Computed values

[TASK] Cu2S2Se2SiZn in C2: calculated smallest vertical gap minus fundamental gap at the TASK level = 0.00 eV
[TASK] GaNaS2 in I-42d: calculated smallest vertical gap minus fundamental gap at the TASK level = 0.00 eV
[TASK] wurtzite BeSe in P63mc: calculated smallest vertical gap minus fundamental gap at the TASK level = 0.94 eV
[TASK] pyrochlore Nd2O7Pt2 (remark: 4f levels left out): calculated smallest vertical gap minus fundamental gap at the TASK level = 0.39 eV
[TASK] AlAs3Sr3 in Cmce: calculated smallest vertical gap minus fundamental gap at the TASK level = 0.00 eV
[TASK] βII-lithium zinc silicate: calculated smallest vertical gap minus fundamental gap at the TASK level = 0.02 eV
[TASK] CsTa(PO4)2 in C2/m: calculated smallest vertical gap minus fundamental gap at the TASK level = 0.08 eV
[TASK] AsSSi in P-1: calculated smallest vertical gap minus fundamental gap at the TASK level = 0.71 eV
[TASK] TiGeO4 in Cmmm: calculated smallest vertical gap minus fundamental gap at the TASK level = 0.00 eV
[TASK] Ag3SbO4 in P4122: calculated smallest vertical gap minus fundamental gap at the TASK level = 0.40 eV
[TASK] Na4Se4Sn in P-421c: calculated smallest vertical gap minus fundamental gap at the TASK level = 0.00 eV
[TASK] CsF7Sb2 in C2/c: calculated smallest vertical gap minus fundamental gap at the TASK level = 0.03 eV
[TASK] KO5Sr2Ta in I4/mcm: calculated smallest vertical gap minus fundamental gap at the TASK level = 0.00 eV
[TASK] ordered Mg0.75Hg0.25Te in P-43m: calculated smallest vertical gap minus fundamental gap at the TASK level = 0.03 eV
[TASK] Ti2Sn3O10 in P21: calculated smallest vertical gap minus fundamental gap at the TASK level = 0.00 eV